1. CuGaSi2O6 in R3, at 5 GPa: HSE06 hybrid DFT calculated band-gap energy 2.64 eV
2. NiGe2 in Fm-3m, #225: r2SCAN meta-GGA calculated band-gap energy 0.00 eV